Within rev-vdW-DF2, a sheet of BiSb₃Te₆ in Pm (thickness of 2 layers) is found to have an orientationally averaged effective hole mass (harmonic average) of 0.221 m_0.